* carbon [#227], point defect Y$_{C}$, defect charge of +1: r2SCAN meta-GGA (remark: rough, as its electronic state depends on the k-points; rough, as a distortion around the defect is nearly unstable; its structure depends on the supercell's size) stretching force constant between Y and C (the nearest C) 24.8 eV/Å², stretching force constant between Y and C (the 2nd to 3rd nearest C) 25.6 eV/Å², stretching force constant between Y and C (the 4th nearest C) 24.9 eV/Å²